La3YO6 [P3m1, #156], neutral missing oxygen atom (site 6 of 6), cell size N_atoms = 30 by HSE06@PBE -> calculated max. energy gap near EF 3.775 eV, calculated highest occupied to lowest unoccupied eigenvalue gap 1.373 eV
Pd2GeSi [Pmn2_1, #31], (1 0 0) surface, 5.2 Å thick by r2SCAN meta-GGA (remark: doubtful: it includes the strain energy of another functional's geometry) -> surface energy σ 1.3 J/m²
CdI2-type magnesium bromide [P-3m1, #164], two-dimensional crystal, thickness of 2 layers by HSE06 hybrid DFT -> calculated min. direct gap 5.900 eV; vs expt.: bulk MgBr2 (P-3m1): band gap 8.2 eV
low quartz (silica), (0001) surface, 9.1 Å thick by DFT (PBE) (remark: doubtful: it includes the strain energy of another functional's geometry) -> surface energy σ 2.2 J/m²; vs expt.: SiO2 (quartz, P3121): mean surface energy 0.78 J/m² (powder)
SnPbAl4O8 [Pm] by SevenNet-0+D3(BJ) (machine-learned potential) -> incompressibility 62 GPa
Be3Ni [I4/mmm, #139] by PET-OMat-S (machine-learned potential) -> volume per atom 8 Å3/atom
TiTaS2 [Imm2], (100) surface, 6.6 Å film by PET-MAD-S 1.6 (machine-learned potential) -> surface energy σ 1.5 J/m²
In3GaSeS3 [Pm, #6] by PBE+D3(BJ) -> mean bond length at the Se site for 3-fold coordination 2.578 Å, mean bond length at the S site for 3-fold coordination 2.501 Å
stannite CZTSe, sulfur replacing selenium, 1/16 substitution by DFT (PBEsol) -> energy of substitution -0.2 eV
In2TeSe [R3m, #160], two-dimensional crystal, number of layers: 1 by r2SCAN+D3(BJ) -> CBM effective mass 0.19 m₀
BiIr2NbS8 [Pmn2_1, #31], two-dimensional crystal, number of layers: 1 by HSE06 hybrid DFT (remark: doubtful) -> EA 5.4 eV
Ba2ZrSnO6 [I4/m, #87], neutral copper in an interstitial position, 30-atom supercell, referenced to the pure elements by DFT (PBE) (remark: doubtful) -> defect formation energy 4.7 eV
MgHgSe2 [P3m1, #156], neutral selenium-on-mercury antisite defect, cell size N_atoms = 36 by HSE06@PBE -> calculated highest occupied to lowest unoccupied eigenvalue gap 1.462 eV
Ru2Pt [Immm, #71], manganese replacing ruthenium, 1/18 substitution by r2SCAN meta-GGA -> electronic DOS in a window of about ±0.4 eV centered on the Fermi energy 0.854 states/eV per atom, spin polarization near EF -0.53 %, net spin magnetisation per cell 0.724 μ_B, largest atomic spin magnetic moment 3.523 μ_B
AgBiS2 (silver bismuth sulfide) [R-3m, #166], (11-20) surface, 4.0 Å thick by DFT (PBEsol) -> surface energy σ 0.3 J/m²
rutile VO2 [P42/mnm], (100) surface, 11.3 Å film by revPBE (remark: doubtful: it includes the strain energy of another functional's geometry) -> surface energy σ 0.4 J/m²
TaNb [P4/nmm, #129] by DFT (PBE) -> enthalpy of formation 0.0 eV/atom
Mo2GeSi3 [Amm2, #38], (0 1 0) surface, 9.1 Å thick by DFT (PBE) -> electron work function 4.2 eV
Ta2AsP [Imm2, #44], (0 1 0) surface, 10.2 Å thick by RPBE -> electron work function 4.5 eV
TiNb4AlC2 [P-6m2] by DFT (PBEsol) -> volume per atom 15 Å3/atom
BAs (boron arsenide) [P6_3/mmc, #194], two-dimensional crystal, thickness of 4 layers by rev-vdW-DF2 (remark: doubtful) -> electron work function 5.1 eV
WGeSi [I4mm, #107], (1 1 0) surface, 9.2 Å thick by DFT (PBE) -> electronic DOS in a window of about ±0.2 eV centered on the Fermi energy 0.571 states/eV per atom
Cd (cadmium) [I4/mmm, #139], (0 0 1) surface, 13.1 Å thick by DFT-LDA -> electron work function 4.2 eV; vs expt.: Cd (P63/mmc): work function 4.1 eV (average value)
Al2PSb [P-4m2, #115], silicon replacing antimony, 1/8 substitution by DFT (PBEsol) -> energy of substitution 1.0 eV
In2GaAlAs4 [R3m, #160], lead replacing gallium, 1/4 substitution by SevenNet-0 (machine-learned potential) -> energy of substitution 0.9 eV
Ge2SiC [P3m1], neutral Ge-on-Si antisite (next to 4 C), 32-atom cell by DFT (PBEsol) -> electronic DOS in a window of about ±0.4 eV centered on the Fermi energy 0.193 states/eV per atom
CrSiTe3 (chromium silicon telluride) [R-3, #148], two-dimensional crystal, thickness of 3 layers by r2SCAN+rVV10 -> net magnetization 0.6 Bohr magnetons per atom
PbFBr [P4/nmm, #129], two-dimensional crystal, number of layers: 1 by rev-vdW-DF2 -> energy of cleavage 0.4 J/m²
InGaAl2O6 [Cm, #8] by DFT (PBEsol) (remark: doubtful: the cell and its end members may not have kept one structure) -> mixing energy relative to GaAlO3 and InAlO3 in the Cm structure -26.75 meV per atom
ZrV2CN2 [P3m1, #156], (11-20) surface, 9.1 Å thick by PW91 -> electron work function 3.1 eV
CaI2 (calcium iodide) [Pnnm, #58], (0 0 1) surface, 11.4 Å thick by PBEsol+D3(BJ) (remark: doubtful: it includes the strain energy of another functional's geometry) -> surface energy σ 0.5 J/m²
MgZnSSe [P3m1, #156], (11-20) surface, 8.1 Å thick by MACE-MPA-0+D3(BJ) (machine-learned potential) -> surface energy σ 0.5 J/m²